DFT results

DFT (LDA) run on Cd3Hg3Se2TeS3 [Cm] (remark: doubtful: it includes the strain energy of another functional's geometry) finished: energy of mixing from Cd3Hg3Se2Te4 and Cd3Hg3Se2S4 in the Cm structure = 16.04 meV/atom